| Formula | Space group | Method | Absorption of a small sphere in water (400 to 700 nm) [μm²/μm³] | Absorption of a small sphere in water (700 to 1350 nm) [μm²/μm³] |
|---|---|---|---|---|
| Ru2AlSn | #225 | r2SCAN | 13 | 13 |
| Cu4Au3Ga | #71 | r2SCAN | 23 | 1.7 |
| CaHfNbIr2 | #119 | r2SCAN | 15 | 7.1 |
| Sr6IrCu | #12 | r2SCAN+rVV10 | 44 | 8.3 |
| TiCuZnGa | Pmmm | r2SCAN | 16 | 7.7 |
| LaAlSi | I41md | r2SCAN | 15 | 5.4 |
| BaSnAs | P4/nmm | r2SCAN+rVV10 | 21 | 11 |
| BaPd2Pt | #166 | r2SCAN | 14 | 4.6 |
| Zr6PdN | #2 | r2SCAN | 15 | 5.0 |
| HfRhIrSn | F-43m | r2SCAN | 8.7 | 8.7 |
| Sr2Pd5Zn4 | #69 | r2SCAN | 23 | 5.2 |
| PrRh2B2C | I4/mmm | r2SCAN | 15 | 7.0 |
| BaPt2InGa | #129 | r2SCAN | 26 | 5.7 |
| TaCuGaAl | #47 | r2SCAN | 12 | 7.5 |
| RbCuTiSe2S | Cmcm | r2SCAN | 18 | 4.5 |
| SrPd6Cu6 | #71 | r2SCAN | 18 | 6.0 |
| Mg5In6Bi | #71 | r2SCAN | 5.9 | 1.4 |
| Sr2ScAg3Sn4 | #115 | r2SCAN | 21 | 6.0 |
| Y4Ru3Rh | #123 | r2SCAN | 20 | 8.1 |
| CrNi2Pt | #123 | r2SCAN | 9.7 | 3.9 |
| Ca2Ni3Ge2 | #12 | r2SCAN | 22 | 6.6 |
| TiVMo2 | P4/mmm | r2SCAN | 11 | 4.2 |
| KTl3(CO3)4 | R32 | r2SCAN | 8.9 | 10 |
| SrLa2Si6 | P6/mmm | r2SCAN | 21 | 4.6 |